Calculated properties

Within GGA-PBEsol, Sc4GeN3 (P63/mmc) is found to have a c33 of 312.1 GPa, a c44 of 115.4 GPa and a Hill-averaged Poisson ratio of 0.205.
Au5KCs4 (P4/mmm) was studied in GGA-PBEsol, where its c33 equals 24.89 GPa, its c44 equals 10.00 GPa, its Hill-averaged Poisson ratio equals 0.263, its longitudinal wave velocity of the polycrystalline aggregate equals 1.914 km s⁻¹, its speed of sound (shear waves, polycrystal) equals 1.085 km s⁻¹ and its Debye temperature derived from elastic moduli equals 110.0 K.
Within GGA-PBEsol, Hf6NO (P-31c) is found to have a c33 of 272.2 GPa, a c44 of 93.28 GPa and a Hill-averaged Poisson ratio of 0.281.
Within GGA-PBEsol, V2Ir3Zn (P4/mmm) is found to have a c33 of 342.6 GPa, a c44 of 146.1 GPa, a Hill-averaged Poisson ratio of 0.304, a longitudinal wave velocity of the polycrystalline aggregate of 5.258 km s⁻¹, a speed of sound (shear waves, polycrystal) of 2.788 km s⁻¹ and a Debye temperature derived from elastic moduli of 389.6 K.
HgGa4As4S (R3m) was studied in GGA-PBEsol, where its c33 equals 139.5 GPa, its c44 equals 32.73 GPa, its Hill-averaged Poisson ratio equals 0.268, its longitudinal wave velocity of the polycrystalline aggregate equals 4.476 km s⁻¹, its speed of sound (shear waves, polycrystal) equals 2.522 km s⁻¹ and its Debye temperature derived from elastic moduli equals 293.0 K.
Within GGA-PBEsol, Ni4Ti (I4/m) is found to have a c33 of 273.9 GPa, a c44 of 114.0 GPa, a Hill-averaged Poisson ratio of 0.340, a longitudinal wave velocity of the polycrystalline aggregate of 6.133 km s⁻¹, a speed of sound (shear waves, polycrystal) of 3.020 km s⁻¹ and a Debye temperature derived from elastic moduli of 451.5 K.
In2Pd3La (P63/mmc) was studied in HSE, where its c33 equals 119.7 GPa, its c44 equals 29.91 GPa and its Hill-averaged Poisson ratio equals 0.349.
Within GGA-PBEsol, In5YLa4 (P4/mmm) is found to have a c33 of 64.14 GPa, a c44 of 41.11 GPa, a Hill-averaged Poisson ratio of 0.333, a longitudinal wave velocity of the polycrystalline aggregate of 3.449 km s⁻¹, a speed of sound (shear waves, polycrystal) of 1.727 km s⁻¹ and a Debye temperature derived from elastic moduli of 188.4 K.